We ran PBEsol on Al6CoRhRu4 (No. 99) and found that its V/N is 13 Å³/atom.
We ran PBEsol on NiCoIrMo (No. 47) and found that its V/N is 12 Å³/atom.